Computed values

low-k organosilicate glass (SiCOH) with a 1:1 CH3:Si ratio (Si₂₂C₂₂O₃₃H₆₆ supercell), reaction Si-O + NH3 → Si-NH2 + H-O of one molecule with one Si-O bond, at one 1.63 Å bond picked for a low transition state, with the attacked Si bonded to 3 O and 1 C, and the leaving O to 2 Si at an angle of 140° to the bond by transition-state theory on r2SCAN+rVV10 (remark: not checked against measurements; the glass is a bond-switching model; other bonds change too; rough, as the saddle's unstable mode wasn't resolved; no tunnelling or back reaction) → log₁₀ A (pre-exponential factor A in s⁻¹, with zero-point correction, 900 °C) 12.3
amorphous Si3N4, reaction Si-N + H2 → Si-H + H-N of one molecule with one Si-N bond, at one 1.74 Å bond picked as typical, with the attacked Si bonded to 4 N, and the leaving N to 3 Si at angles of 109° and 130° to the bond by transition-state theory on r2SCAN+rVV10 (remark: not checked against measurements; a learned potential made the glass; the attacked bond doesn't fully break; no tunnelling or back reaction) → log₁₀ A (pre-exponential factor A in s⁻¹, with zero-point correction, 900 °C) 12.6
amorphous phosphosilicate with a 1:8 phosphorus-to-silicon atom ratio (represented by Si₃₂P₄O₇₄), reaction Si-O + H2 → Si-H + H-O of one molecule with one Si-O bond, at one 1.63 Å bond picked as typical, with the attacked Si bonded to 4 O, and the leaving O to 2 Si at an angle of 130° to the bond by transition-state theory on r2SCAN+rVV10 (remark: not checked against measurements; the glass is a bond-switching model; no tunnelling or back reaction) → log₁₀ A (pre-exponential factor A in s⁻¹, with zero-point correction, 25 °C) 9.3, base-10 logarithm of the unimolecular rate constant in s⁻¹ for reaction of the pre-reactive complex at 400 °C -11.7, log10 of the reaction rate per bond in s⁻¹ at 400 °C, in equilibrium with the gas at 1 bar -13.4, log₁₀ A (pre-exponential factor A in s⁻¹, with zero-point correction, 400 °C) 9.2, base-10 logarithm of the unimolecular rate constant in s⁻¹ for reaction of the pre-reactive complex at 900 °C -3.0, log10 of the reaction rate per bond in s⁻¹ at 900 °C, in equilibrium with the gas at 1 bar -4.7
amorphous SiO2 with one OH group to six Si (modelled as Si36O75H6), reaction Si-OH + H2 → Si-H + H2O of one molecule with one Si-OH bond, at one 1.62 Å bond picked as typical, with the attacked Si bonded to 4 O, and the leaving O to 1 H and 1 Si at an angle of 124° to the bond by transition-state theory on r2SCAN+rVV10 (remark: not checked against measurements; the glass is a bond-switching model; no tunnelling or back reaction) → log₁₀ A (pre-exponential factor A in s⁻¹, with zero-point correction, 25 °C) 11.7, base-10 logarithm of the unimolecular rate constant in s⁻¹ for reaction of the pre-reactive complex at 400 °C -5.1, log10 of the reaction rate per bond in s⁻¹ at 400 °C, in equilibrium with the gas at 1 bar -10.8, log₁₀ A (pre-exponential factor A in s⁻¹, with zero-point correction, 400 °C) 11.5, base-10 logarithm of the unimolecular rate constant in s⁻¹ for reaction of the pre-reactive complex at 900 °C 1.8, log10 of the reaction rate per bond in s⁻¹ at 900 °C, in equilibrium with the gas at 1 bar -3.4
borophosphosilicate glass (Si₂₈B₆P₄O₇₅, B:P:Si = 3:2:14), reaction P=O + NH3 → P(NH2)-OH of one molecule with one P=O bond, at one 1.45 Å bond picked as typical, with the attacked P bonded to O at 1.45, O at 1.57, O at 1.57 and O at 1.60 Å, and the double bond's O to 1 P by transition-state theory on r2SCAN+rVV10 (remark: not checked against measurements; the glass is a bond-switching model; other bonds change too; includes the molecule's move from another atom, where it may react more easily; no tunnelling or back reaction) → log₁₀ A (pre-exponential factor A in s⁻¹, with zero-point correction, 25 °C) 15.3, base-10 logarithm of the unimolecular rate constant in s⁻¹ for reaction of the pre-reactive complex at 400 °C 5.3, log₁₀ A (pre-exponential factor A in s⁻¹, with zero-point correction, 400 °C) 14.1, base-10 logarithm of the unimolecular rate constant in s⁻¹ for reaction of the pre-reactive complex at 900 °C 8.7, log₁₀ A (pre-exponential factor A in s⁻¹, with zero-point correction, 900 °C) 13.8
organosilica glass (SiCOH) with Si:CH3 = 3:1 (model composition Si₃₀C₁₀O₅₅H₃₀), reaction Si-O + H2O → Si-OH + H-O of one molecule with one Si-O bond, at one 1.6 Å bond picked as typical, with the attacked Si bonded to 4 O, and the leaving O to 2 Si at an angle of 145° to the bond by transition-state theory on r2SCAN+rVV10 (remark: not checked against measurements; the glass is a bond-switching model; no tunnelling or back reaction) → log₁₀ A (pre-exponential factor A in s⁻¹, with zero-point correction, 25 °C) 12.8, base-10 logarithm of the unimolecular rate constant in s⁻¹ for reaction of the pre-reactive complex at 400 °C 0.2, log10 of the reaction rate per bond in s⁻¹ at 400 °C, in equilibrium with the gas at 1 bar -4.3, log₁₀ A (pre-exponential factor A in s⁻¹, with zero-point correction, 400 °C) 11.8, base-10 logarithm of the unimolecular rate constant in s⁻¹ for reaction of the pre-reactive complex at 900 °C 4.8, log10 of the reaction rate per bond in s⁻¹ at 900 °C, in equilibrium with the gas at 1 bar -0.4
amorphous porous organosilicate (SiCOH) with a 2:3 molar ratio of methyl groups to silicon (Si₂₇C₁₈O₄₅H₅₄ structural model), reaction Si-CH3 + HF → Si-F + CH4 of one molecule with one Si-CH3 bond, at one 1.84 Å bond picked as typical, with the attacked Si bonded to 3 O and 1 C, and the leaving C to 3 H and 1 Si at angles of 110°, 111° and 112° to the bond by transition-state theory on r2SCAN+rVV10 (remark: not checked against measurements; the glass is a bond-switching model; no tunnelling or back reaction) → log₁₀ A (pre-exponential factor A in s⁻¹, with zero-point correction, 900 °C) 12.0
hydrogenated amorphous silicon carbide (SiC:H) with 42% H (modelled as Si40C44H60), reaction Si-H + HCl → Si-Cl + H2 of one molecule with one Si-H bond, at one 1.48 Å bond picked as typical, with the attacked Si bonded to H at 1.48, C at 1.92, C at 1.93 and C at 2.03 Å, and the leaving H to 1 Si by transition-state theory on r2SCAN+rVV10 (remark: not checked against measurements; the glass is a bond-switching model; no tunnelling or back reaction) → log₁₀ A (pre-exponential factor A in s⁻¹, with zero-point correction, 25 °C) 13.6, base-10 logarithm of the unimolecular rate constant in s⁻¹ for reaction of the pre-reactive complex at 400 °C 2.1, log10 of the reaction rate per bond in s⁻¹ at 400 °C, in equilibrium with the gas at 1 bar -7.5, log₁₀ A (pre-exponential factor A in s⁻¹, with zero-point correction, 400 °C) 13.4, base-10 logarithm of the unimolecular rate constant in s⁻¹ for reaction of the pre-reactive complex at 900 °C 7.0, log10 of the reaction rate per bond in s⁻¹ at 900 °C, in equilibrium with the gas at 1 bar -1.6
amorphous hydrogenated silicon carbonitride (a-SiCN:H) containing 39 at.% hydrogen (Si₃₆N₂₂C₂₈H₅₄ model), reaction Si-N + NH3 → Si-NH2 + H-N of one molecule with one Si-N bond, at one 1.72 Å bond picked as typical, with the attacked Si bonded to 3 N and 1 C, and the leaving N to 1 H and 2 Si at angles of 118° and 128° to the bond by transition-state theory on r2SCAN+rVV10 (remark: not checked against measurements; the glass is a bond-switching model; other bonds change too; the highest of 2 saddles; rough, as the saddle's unstable mode wasn't resolved; no tunnelling or back reaction) → log₁₀ A (pre-exponential factor A in s⁻¹, with zero-point correction, 25 °C) 11.6, base-10 logarithm of the unimolecular rate constant in s⁻¹ for reaction of the pre-reactive complex at 400 °C -8.4, log10 of the reaction rate per bond in s⁻¹ at 400 °C, in equilibrium with the gas at 1 bar -18.5, log₁₀ A (pre-exponential factor A in s⁻¹, with zero-point correction, 400 °C) 11.4, base-10 logarithm of the unimolecular rate constant in s⁻¹ for reaction of the pre-reactive complex at 900 °C -0.1, log10 of the reaction rate per bond in s⁻¹ at 900 °C, in equilibrium with the gas at 1 bar -8.8
glassy GeO₂, reaction Ge-O + H2 → Ge-H + H-O of one molecule with one Ge-O bond, at one 1.77 Å bond picked for a low transition state and for a low product, with the attacked Ge bonded to 4 O, and the leaving O to 2 Ge at an angle of 114° to the bond by transition-state theory on r2SCAN+rVV10 (remark: not checked against measurements; a learned potential made the glass; reducing the cations instead may be far more favourable; no tunnelling or back reaction) → log₁₀ A (pre-exponential factor A in s⁻¹, with zero-point correction, 900 °C) 12.2
Si₄₄N₆₂H₂₆ supercell representing amorphous SiN:H with 20 at% H, reaction Si-H + HF → Si-F + H2 of one molecule with one Si-H bond, at one 1.48 Å bond picked for a low transition state, with the attacked Si bonded to H at 1.48, N at 1.69, N at 1.72 and N at 1.78 Å, and the leaving H to 1 Si by transition-state theory on r2SCAN+rVV10 (remark: not checked against measurements; the glass is a bond-switching model; other bonds change too; no tunnelling or back reaction) → log₁₀ A (pre-exponential factor A in s⁻¹, with zero-point correction, 900 °C) 12.3
fluorinated silicate glass (SiOF) containing 7 at.% F (Si₃₆F₈O₆₈ cell), reaction Si-F + HBr → Si-Br + HF of one molecule with one Si-F bond, at one 1.58 Å bond picked for a low product, with the attacked Si bonded to 1 F and 3 O, and the leaving F to 1 Si by transition-state theory on r2SCAN+rVV10 (remark: not checked against measurements; the glass is a bond-switching model; no tunnelling or back reaction) → log₁₀ A (pre-exponential factor A in s⁻¹, with zero-point correction, 25 °C) 12.4, base-10 logarithm of the unimolecular rate constant in s⁻¹ for reaction of the pre-reactive complex at 400 °C -2.3, log10 of the reaction rate per bond in s⁻¹ at 400 °C, in equilibrium with the gas at 1 bar -5.7, log₁₀ A (pre-exponential factor A in s⁻¹, with zero-point correction, 400 °C) 11.8, base-10 logarithm of the unimolecular rate constant in s⁻¹ for reaction of the pre-reactive complex at 900 °C 3.5, log10 of the reaction rate per bond in s⁻¹ at 900 °C, in equilibrium with the gas at 1 bar -0.8